Simulation summary

formula	symmetry	system	theory	remark	result
2H-MoS2	P63/mmc	Na substituting for Mo, 1 in 18	HSE06+D3(BJ)	doubtful: it includes the strain energy of another functional's geometry	ΔE_sub 6.63 eV
LuSbO4	P4/nbm	-	DFT-r2SCAN	-	V/N 12.0 A^3/atom
Ag2HgGeS2Te2	Fmm2	Sb substituting for Te, 1 in 8	DFT-r2SCAN	doubtful: it includes the strain energy of another functional's geometry	ΔE_sub 0.69 eV
tetragonal CrAu6In	P4/mmm, #123	neutral Au on the In site, calculated in a cell of 32 atoms	DFT-r2SCAN	not the ground state	near-Fermi-level density of states (DOS, window half-width ≈ 0.4 eV) 0.357 states/eV per atom; electron spin polarization in an energy window around EF 3.59 %; net spin magnetisation per cell 17.18 μ_B; largest local magnetic moment (spin contribution) 4.004 μ_B
perovskite LuGaO3	Pnma	(100) surface, 8.3 Å film	DFT-HSE06	-	⟨dNN⟩ 1.974 Å; geometric slab thickness excluding atomic radii 7.226 Å; shortest interatomic distance 1.873 Å
monoclinic LaGa3 (100) surface	C2/m, #12	10.9 Å slab	DFT-r2SCAN	-	⟨dNN⟩ 2.729 Å; geometric slab thickness excluding atomic radii 9.064 Å; shortest interatomic distance 2.573 Å
orthorhombic LaCuPdSb2	Cmme, #67	Sb-site In (4-fold site), sublattice concentration 1/12	DFT-r2SCAN	-	cell parameter a 6.543 Å; b-axis length 6.550 Å; c-axis lattice parameter 10.41 Å; mean distance between the dopant and its 4 nearest neighbours 2.668 Å; volume change per atom -0.420 %
monoclinic Co3Si4	C2/m, #12	-	DFT-r2SCAN	-	average distance d_avg from Si to the 5 nearest atoms 2.338 Å